monoclinic strontium carbonate (010) surface (P2_1/m), film 5.1 angstroms in thickness | SevenNet-l3i5 (machine-learned potential) | specific surface energy: 0.6 J/m²
Pd6AgAl2 (Fmmm) | GGA-PBEsol | bulk modulus B: 177 GPa
pyrite-type lead dioxide (001) surface, film 8.1 angstroms in thickness | r²SCAN | ionization energy: 7.7 eV
Zn4C4PN7 (P1) | HSE | average volume per atom: 15 Å3/atom
trigonal ordered WS1.5Te0.5 (P3m1), V_{Te}^0 center (site 2 of 2), 36-atom cell, μi = μi(pure element) | r²SCAN+D3(BJ) | energy of formation: 1.5 eV
M-type lutetium tantalate, Cd_{Ta} center, x_Cd = 25% | r²SCAN | net spin magnetization integrated over the cell: 3 μ_B | highest spin magnetic moment among all atomic sites: 0.743 μ_B
Zr2MnPt9 (P4/mmm), neutral N interstitial, 24-atom cell | GGA-PBEsol | electronic DOS in a window of about ±0.4 eV centered on the Fermi energy: 0.439 states/eV per atom | near-EF spin polarization: 2.07 % | net spin magnetization integrated over the cell: 8.636 μ_B
rhombohedral Ag1 Fr3 K2 P1 Sb1 (R3m) | r²SCAN | average electron effective mass: 0.18 m₀
monoclinic Au1 Ni1 Y1 (001) surface (P2_1/c), film 13.7 angstroms in thickness | GGA-PBEsol | specific surface energy: 1.6 J/m²
monoclinic Ba2 Ge1 P2 (P2_1/c) | r²SCAN | average volume per atom: 30 Å3/atom
tetragonal Al2 Co1 Fe1 (I4_1/amd), Ni_{Fe} center, x_Ni = 12.5% | PBEsol+DMFT | maximum dynamically screened moment of a d shell in the paramagnetic state: 0.509 μ_B | largest unscreened (instantaneous) d-shell local moment: 1.664 μ_B
rhombohedral Co4 Cu1 O8 Pt3 (R-3m) | GGA-PBEsol | ΔEf: -0.9 eV atom⁻¹
trigonal ordered In0.5Al0.5As0.5Sb0.5 (11-20) surface (P3m1), film 6.5 angstroms in thickness | r²SCAN | ionization energy: 5.3 eV
Sc5Pd4Si6 (Immm), Ag substituting for Pd, 12.5% Ag | HSE03 (remark: doubtful: the average over energy may be far from the value at the Fermi level itself, and can even change the other way) | electronic DOS in a window of about ±0.4 eV centered on the Fermi energy: 0.244 states/eV per atom
monoclinic Ag1 Bi1 Sn2 (010) surface (P2_1/m), film 13.0 angstroms in thickness | HSE | computed band gap: 0.0 eV
monoclinic ordered GeS0.5Te0.5 (P2_1/m) | HSE | computed band gap: 0.8 eV
Rb1 Se2 Ti1, (001) slab, thickness: approx. 8 Å, indexing: ordered cell | GGA-PBEsol | ionization energy: 3.9 eV
monoclinic Pb12 S10 Se1 Te1 (C2/m) | HLE16 (remark: doubtful) | reciprocal of the direction-averaged inverse hole effective mass: 0.242 m₀
orthorhombic Co1 Nb1 (001) surface (Pnma), film 7.5 angstroms in thickness | HISS (remark: doubtful: it includes the strain energy of another functional's geometry) | specific surface energy: 2.7 J/m²
trigonal S2 Se1 Zn3 (11-20) surface (P3m1), film 5.8 angstroms in thickness | r²SCAN | average nearest-neighbor distance: 2.297 Å | slab thickness d between the centres of the outermost atoms: 4.351 Å | shortest interatomic distance: 2.251 Å
orthorhombic As4 Ca2 Mn1 Ni3 (C222), P_{As} center (site 1 of 3), 1 in every 12 substituted | DFT-LDA | electronic DOS in a window of about ±0.4 eV centered on the Fermi energy: 0.490 states/eV per atom | near-EF spin polarization: 4.99 % | net spin magnetization integrated over the cell: 10.47 μ_B | highest spin magnetic moment among all atomic sites: 3.527 μ_B
monoclinic ordered Ta0.25Nb0.75Al3 (P2/m), V_{Al}^0 center (site 2 of 6), 32-atom cell, μi = μi(pure element) | r²SCAN | energy of formation: 3.0 eV
Mg2YPd4Sn (R-3m), neutral Y vacancy, 32-atom cell, from the pure elements | GGA-PBEsol | energy of formation: 3.1 eV
orthorhombic Ir5 Nb3 (Amm2) | GGA-PBEsol | ΔEf: -0.5 eV atom⁻¹
monoclinic ordered YSc1.5Al0.5N3 (Pm), Y_{Sc}^0 center (site 1 of 3), 24 atoms per supercell | HSE | computed widest DOS gap near the Fermi level EF: 1.096 eV | computed electronic gap between occupied and empty levels: 1.096 eV
orthorhombic Mg2 O8 Sn5 Zn1 (Pmm2) | DFT-LDA (remark: doubtful: it includes the strain energy of another functional's geometry) | enthalpy of mixing ΔH_mix from the P4mm end members Mg3Sn5O8 and Zn3Sn5O8: 0.313 meV per atom
hexagonal Bi2 In1 Pd6 (10-10) surface (P-62m), film 13.0 angstroms in thickness | r²SCAN | average nearest-neighbor distance: 2.714 Å | slab thickness d between the centres of the outermost atoms: 11.10 Å | shortest interatomic distance: 2.677 Å
Pd7InGe2 (Fmmm) | r²SCAN | cell parameter a: 5.710 Å | unit-cell parameter b: 5.711 Å | c-axis lattice parameter: 19.85 Å
tetragonal Cu1 Pd3 Pt2 (110) surface (P4/mmm), film 7.8 angstroms in thickness | HSEsol | electronic DOS in a window of about ±0.2 eV centered on the Fermi energy: 0.664 states/eV per atom
Al12 Cr1, (001) slab, ~8 Å thick | GGA-PBEsol | cell parameter a: 7.458 Å | unit-cell parameter b: 7.458 Å | average nearest-neighbor distance: 2.623 Å | thickness d from the bottommost to the topmost atom: 6.247 Å
Se (Pm-3m), (111) surface, 9.7 Å film | r²SCAN | average nearest-neighbor distance: 2.724 Å | slab thickness d between the centres of the outermost atoms: 8.585 Å | shortest interatomic distance: 2.723 Å
orthorhombic barium metaplumbate, Pb_{Ba}^0 center, 30 atoms per supercell | r²SCAN | mean outward relaxation of the nearest neighbours around the defect: -0.169 Å | largest displacement of a host atom: 0.196 Å